DFT results

* fluorinated monoclinic HfO2(-111), with 18.3 F per nm², O atom (bonded to H and C; donating an H bond to F) of intact adsorbed CF3COOH, coverage 0.76 per nm²: r2SCAN ΔSCF on r2SCAN+rVV10 geometries (remark: its lab check passed, but had no case like this; the surface is metastable, as it has a lower form; a bond of the surface opens) core-level O 1s binding energy (from the vacuum level of the adsorbate-free surface, calibrated to one measured line) 541.04 eV, core-level O 1s binding-energy shift (relative to the substrate's own line) 3.21 eV, initial-state part of the O 1s shift (relative to the substrate's own line) 1.50 eV, final-state (screening) part of the O 1s shift (relative to the substrate's own line) 1.71 eV